amorphous InGaZnO4 of low density (5.53 g/cm³), O atom (bonded to 1 In and 2 Ga; 3.21 Å from the defect) at interstitial H (charge +1; as a hydroxyl; nearest metals In at 2.7 Å, In at 2.8 Å, In at 3.0 Å, Ga at 3.2 Å and Ga at 3.3 Å)
functional: HSE06 on r²SCAN geometries
remark: such values missed their lab check; a learned potential made the glass; includes a lasting rearrangement of the glass
C_Q(¹⁷O): 5.36 MHz

reaction Rh(EtCp)(cod)* → Rh(cyclo[CCH2CH2CHCHCH2CH2CH])(EtCp)* + H* on Rh(211) precovered with 7.9 O per nm², 1.78 nm² cell, cod: 1,5-cyclooctadiene
functional: harmonic transition-state theory on RPBE//rev-vdW-DF2
remark: the layer rearranges into a higher form than its reference, and a lower one may exist; may be too fast, as any rise to the separated fragments isn't counted
log10(sr) at 300 °C, with sr the reactive sticking coefficient without blocking by the layer: -25.9

monoclinic HfO2 (#14), Cu–Y defect pair (Cu(i)–Y(Hf)), charge state +2
functional: DFT (r2SCAN)
O QTAIM charge (single atom, 3.1 Å from the defect centre, lower-valued of 2 site types there): -1.36 e
average Bader charge of 2 O atoms 3.1 Å from the defect center (higher-valued of 2 types at that distance): -1.17 e
QTAIM charge of a single Hf atom 3.2 Å away from the defect centre: 2.61 e
QTAIM charge of a single O atom 3.4 Å away from the defect centre: -1.36 e
QTAIM charge of a single O atom 3.6 Å away from the defect centre: -1.36 e
QTAIM charge of a single O atom 4.1 Å away from the defect centre: -1.34 e

silicon (100) surface (2×1) whose dimers each carry one hydrogen atom and one OH group, with all the groups on the same side of the row, surface Si atom (bonded to O and 2 Si, and to Br of the adsorbate; 1.5 Å below the adsorbate-free surface's top heavy atom) beside reacted Br2 (split into 2 × Br (on Si)), coverage 0.85 × 10¹⁴ cm⁻²
functional: PBEsol ΔSCF on r²SCAN+rVV10 geometries
remark: its lab check passed, but had no case like this; the surface is metastable, as it has a lower form; other products may be lower
Si 2p3/2 core-level binding energy (CLBE, from the surface's pre-adsorption vacuum level, aligned to one measured peak): 105.26 eV
Si 2p3/2 relative binding energy (substrate line set to zero): 1.55 eV